Simulation summary

[PBEsol+DMFT] Hf2Ti2Cr3N7 [R3m, #160], C atom occupying a N lattice site (site 6 of 7), 14.3% C substitution: maximum dynamically screened moment of a d shell in the paramagnetic state = 2.170 μB, instantaneous d-shell moment (maximum over sites) = 2.611 μB
[PBEsol+DMFT] Ti4C3O [R-3m], neutral Ti vacancy (next to 3 C and 3 O), 32-atom cell: maximum dynamically screened moment of a d shell in the paramagnetic state = 0.074 μB, instantaneous d-shell moment (maximum over sites) = 1.507 μB
[PBEsol+DMFT] TiPd6Ni [P4/mmm, #123], neutral Ni vacancy, 32 atoms/cell: maximum dynamically screened moment of a d shell in the paramagnetic state = 0.649 μB, instantaneous d-shell moment (maximum over sites) = 1.575 μB
[PBEsol+DMFT] LuCu6O8 [Fm-3m], Ag substituting for Cu, 16.7% Ag: maximum dynamically screened moment of a d shell in the paramagnetic state = 0.570 μB, instantaneous d-shell moment (maximum over sites) = 0.888 μB